First-principles data

WC gives Rh2CoBi in I4/mmm a N(E) within ~0.2 eV of E_F of 0.566 states/eV per atom, a mean Fermi speed of 3.696 10⁵ m/s, a spin polarisation near the Fermi level of -13.90 %, a largest single-site spin moment (m_max) of 1.630 μ_B, a magneto-crystalline anisotropy energy per atom (positive values indicate an easy axis) of 0.143 meV per atom and a magneto-crystalline anisotropy energy (MAE) per volume (positive values favour an easy axis) of 1.495 MJ/m³.
r²SCAN predicts that Ba4Mg3Al in P4/mmm has a N(E) within ~0.2 eV of E_F of 0.813 states/eV per atom, a modulus of rigidity (Hill average) of 12.44 GPa, a polycrystalline Young's modulus (Hill) of 30.42 GPa, an elastic stiffness constant C11 of 27.44 GPa, an elastic stiffness constant C12 of 13.11 GPa and an elastic stiffness constant C13 of 14.45 GPa.